Ba6GeO2 [C2/m, no. 12] by r2SCAN+rVV10 (remark: the magnetic order is undecided) => largest local moment 0.05 μB, Js 0.00 T, magnitude of the spin polarization at the Fermi level 69 %